Computed values

With r2SCAN, we obtain for Cd on Cu's site in theta-CuAl2 in I4/mcm (remark: not checked against measurements) a relaxation volume of 14.3 Å³, a slope of the formation energy with tensile biaxial strain in the (001) plane of -105 meV/% and a slope of the formation energy with tensile strain under uniaxial stress along [100] of -33 meV/%.